{"formula": "Nb2Pd", "sg": "Fmmm", "case": "(100) surface, 7.2 Å film", "xc": "vdW-DF2", "electronic density of states near the Fermi level (within about 0.2 eV) [states/eV per atom]": 1.045}
{"formula": "Y2RuNiGa4", "sg": "Amm2, no. 38", "case": "tantalum-on-yttrium substitution (next to 10 Ga and 3 Ni), 1 in 8", "xc": "DFT-r2SCAN", "length of lattice vector a [Å]": 6.722, "b-axis length [Å]": 4.112, "c-axis lattice parameter [Å]": 10.01, "mean dopant-site bond length (CN = 13) [Å]": 2.972, "ΔV_atom/V_atom [%]": -2.674}
{"formula": "BiIn3Sb2Te9", "sg": "P1, no. 1", "case": "neutral bismuth antisite on the indium site (site 3 of 3), 30-atom cell, from the pure elements", "xc": "MACE-MPA-0 (machine-learned potential)", "remark": "doubtful: it includes the strain energy of another functional's geometry", "formation energy E_f [eV]": 0.13}
{"formula": "zirconium ruthenium phosphide", "sg": "P31m, no. 157", "case": "arsenic-on-phosphorus substitution (next to 3 Ru and 6 Zr), 1 in 9", "xc": "DFT-r2SCAN", "remark": "doubtful: the average over energy may be far from the value at the Fermi level itself, and can even change the other way", "electronic density of states near the Fermi level (within about 0.4 eV) [states/eV per atom]": 0.482}
{"formula": "(110) Ba4SiCl4 surface", "sg": "C2/m, no. 12", "case": "13.2 Å film", "xc": "DFT-r2SCAN", "surface formation energy [J/m²]": 0.48}
{"formula": "Y6Si2AsTe3", "sg": "P-1, no. 2", "case": "neutral tellurium vacancy defect (site 2 of 2), 36-atom cell, from the pure elements", "xc": "DFT-PBEsol", "formation energy E_f [eV]": 3.83}
{"formula": "ZrNi2In5", "sg": "C2/m, no. 12", "case": "iron-on-nickel substitution, 1 in 8", "xc": "HISS", "electronic density of states near the Fermi level (within about 0.4 eV) [states/eV per atom]": 0.240, "spin polarisation near the Fermi level [%]": -2.58, "total spin moment per cell [Bohr magnetons]": 2.995, "largest on-site spin moment [Bohr magnetons]": 2.887}
{"formula": "IrGe2", "sg": "Fm-3m", "case": "Ga substituting for Ge, 1 in 16", "xc": "rev-vdW-DF2", "electronic density of states near the Fermi level (within about 0.4 eV) [states/eV per atom]": 0.466}
{"formula": "Ag2HgSnSe2Te2", "sg": "Fmm2, no. 42", "case": "indium-on-tin substitution, 1 in 4", "xc": "DFT-r2SCAN", "length of lattice vector a [Å]": 8.618, "b-axis length [Å]": 8.999, "c-axis lattice parameter [Å]": 12.75, "mean dopant-site bond length (CN = 4) [Å]": 2.705, "ΔV_atom/V_atom [%]": -0.436}
{"formula": "Ca2GaAl", "sg": "Cmcm, no. 63", "case": "zinc-on-aluminum substitution, 1 in 8", "xc": "DFT-HSE06", "electronic density of states near the Fermi level (within about 0.4 eV) [states/eV per atom]": 0.449}
{"formula": "Hg5ZnS6", "sg": "P3m1, no. 156", "case": "neutral mercury self-interstitial, 36-atom cell, from the pure elements", "xc": "PET-OMat-S (machine-learned potential)", "formation energy E_f [eV]": 1.30}
{"formula": "Zr3AlO", "sg": "Cmcm, no. 63", "case": "neutral aluminum self-interstitial, 30-atom cell, from the pure elements", "xc": "DFT-PBEsol", "formation energy E_f [eV]": 3.30}
{"formula": "Y4Ir4Ga", "sg": "C2/m, no. 12", "case": "neutral gallium antisite on the iridium site (9-fold site), 27-atom cell, from the pure elements", "xc": "DFT-PBEsol", "formation energy E_f [eV]": 0.06}
{"formula": "WRh3", "sg": "P63/mmc", "case": "(10-10) surface, 14.1 Å film", "xc": "TM", "work function Φ [eV]": 4.90}
{"formula": "CBiO3", "sg": "R-3m, no. 166", "case": "2D slab, 2 layers", "xc": "TASK", "computed band gap [eV]": 3.41}
{"formula": "Au3Sn", "sg": "Cmcm, no. 63", "xc": "AM05", "electronic density of states near the Fermi level (within about 0.4 eV) [states/eV per atom]": 0.394}